| Crystal | Space group | System | Functional | Remark | Result |
|---|---|---|---|---|---|
| trigonal P2TeO6F2 | P-3 | n-type conduction | HSE06 + SOC | The electrons are so heavy that they may hop rather than move in bands, which the calculation assumes | Seebeck coefficient at 600 K (doping 1e+18 per cm³) -773 μV/K; Seebeck coefficient at 600 K (doping 1e+19 per cm³) -575 μV/K; Seebeck coefficient at 600 K (doping 1e+20 per cm³) -376 μV/K; Seebeck coefficient at 600 K (doping 1e+21 per cm³) -177 μV/K |
| cubic Rb3OBr | Pm-3m | - | r2SCAN+rVV10 | has imaginary modes | most imaginary phonon frequency -24 cm-1; highest phonon frequency 312 cm-1; highest longitudinal phonon frequency at gamma 290 cm-1 |
| monoclinic Cs3GaSe3 | P2_1/c | at a temperature of 300 K | r2SCAN+rVV10 | - | frequency below which heat is carried in 100 nm grains (50%) 19 cm-1; frequency below which heat is carried in 100 nm grains (90%) 74 cm-1 |
| Cu3VSeS3 | R3m | - | DFT-r2SCAN | - | mean longitudinal polar phonon 41 meV |
| Mg2OSe | Pmmn | at 600 K | DFT-r2SCAN | - | median speed (heat carriers along the worst direction) 2.6 km/s; median lifetime (heat carriers along the worst direction) 4.8 ps |
| triclinic ZnVSiO5 | P-1 | - | r2SCAN+U | without LO-TO splitting | highest zone-center phonon 1000 cm⁻¹ |
| orthorhombic BeSnN2 | Pna2_1 | - | DFT-r2SCAN | - | elastic constant (C44) 99.9 GPa; elastic constant (C55) 88.4 GPa; elastic constant (C66) 106 GPa |
| HgBeS2 | Pna21 | electrons | r2SCAN + SOC | - | Seebeck coefficient at 600 K (doping 1e+18 per cm³) -415 μV/K; Seebeck coefficient at 600 K (doping 1e+19 per cm³) -225 μV/K; Seebeck coefficient at 600 K (doping 1e+20 per cm³) -80 μV/K |
| γ-manganese tetraphosphide | - | - | DFT-r2SCAN | - | elastic constant (C46) 8.6 GPa |
| hexagonal Cu6WSiS8 | P6_3mc | - | DFT-r2SCAN | - | rms displacement at 298 K (Cu, c) 0.111 Å; rms displacement at 298 K (Cu, perpendicular to c) 0.116 Å; rms displacement at 298 K (W, c) 0.077 Å; rms displacement at 298 K (W, perpendicular to c) 0.082 Å; rms displacement at 298 K (Si, c) 0.079 Å; rms displacement at 298 K (Si, perpendicular to c) 0.084 Å |
| trigonal TlYVCl6 | P-31c | - | r2SCAN+U+rVV10 | without LO-TO splitting | highest zone-center phonon 316 cm⁻¹ |
| rhombohedral Ca3Lu4O9 | R3 | - | DFT-r2SCAN | - | isochoric specific heat at 298 K 0.342 J/(g K) |